Computed values

According to DFT (LDA), TiVO4 (titanium vanadium oxide) (No. 65) ((1,1) superlattice) has a net magnetization of 0.17 μB/atom.
According to PET-MAD-S 1.6 (machine-learned potential), HfZrCN (No. 156) ((4,4) superlattice) has a volume per atom of 12.3 A^3/atom.
According to PBE+D3(BJ), a sheet of tantalum disulfide (bilayer, one layer rotated by 180°, S directly above Ta) has an electron work function of 5.95 eV.
At the PBE+D3(BJ) level, a sheet of GaS (two layers, turned 180°, S over S) shows an a of 3.603 Å, a mean distance to the closest neighbouring atom of 2.356 Å, an out-of-plane distance between the outermost atoms of 13.02 Å and a centre-to-centre interlayer spacing of 8.343 Å.
According to DFT (LDA), a sheet of ordered GaSe0.5S0.5 (remark: doubtful) has an EA of 4.13 eV.
At the DFT (LDA) level, a sheet of vanadium ditelluride (bilayer, one layer rotated by 180°, Te directly above V) shows a net magnetization of 0.23 μB/atom.
At the r2SCAN+D3(BJ) level, a sheet of BiSbSTe2 shows a theoretical minimum direct band gap of 1.391 eV.
According to LAK, ordered GeS0.5Te0.25Se0.25 (No. 6) ((1,1) superlattice) (remark: doubtful: it includes the strain energy of another functional's geometry) has an E_f of 0.01 eV atom⁻¹.
According to PW91, intermetallic Fe2Pt4CuNi (No. 51) ((2,2) superlattice) has a net magnetization of 1.11 μB/atom.
According to DFT (LDA), Mn6ZnHgCN (P4mm) (1 + 1 superlattice) has a DOS within ~0.4 eV of E_F of 0.998 states/eV per atom, a spin polarization near E_F of -11.33 % and a largest atomic spin magnetic moment of 2.581 Bohr magnetons.
According to DFT-HSE06, Cu2ScGaO4 (copper scandium gallium oxide) (No. 187) ((2,2) superlattice) has a theoretical band gap E_g of 2.44 eV.
According to HSE06@PBE, a sheet of ordered AlTe0.5Se0.5 (2L, parallel, top-layer Se over bottom-layer Al) (remark: doubtful) has an EA of 3.50 eV.
According to DFT-PBE, Mg3S2Se (No. 164) has an E_f of -1.36 eV atom⁻¹.
At the DFT-HSE06 level, a sheet of GeBiSbSe4 shows a theoretical band gap E_g of 0.40 eV.
According to DFT (LDA), Zr3CN (No. 160) has an E_f of -1.27 eV atom⁻¹.
According to DFT-PBEsol, FeW (P4/mmm) (3 + 3 superlattice) has a volume per atom of 13.4 A^3/atom.
According to rSCAN, a sheet of molybdenum disulfide (remark: doubtful: it includes the strain energy of another functional's geometry) has an E_f of -0.99 eV atom⁻¹.
At the DFT-HSE06 level, MnNF (No. 65) shows a largest atomic spin magnetic moment of 3.754 Bohr magnetons.
At the DFT-PBEsol level, CoCuGaAs (Pmn21) shows a DOS within ~0.4 eV of E_F of 0.447 states/eV per atom.
According to DFT-PBEsol, thorium nitride bromide (No. 129) (remark: doubtful: it relaxed to a cell whose proportions differ from the given one's by over 8%) has a static dielectric constant ε_0 of 21.0.
At the AM05 level, a sheet of Hf2N2IBr (two layers, turned 180°, I over N) (remark: doubtful) shows an EA of 4.81 eV.
According to PET-MAD-S 1.6 (machine-learned potential), ordered Mo0.5W0.5B2 (No. 187) ((2,2) superlattice) has a bulk elastic modulus of 262 GPa.
According to DFT-PBEsol, ordered Sn0.75Si0.25 (No. 115) has an E_f of 0.10 eV atom⁻¹.
At the DFT-PBE level, intermetallic CoPd (No. 164) ((3,3) superlattice) shows a volume per atom of 13.3 A^3/atom.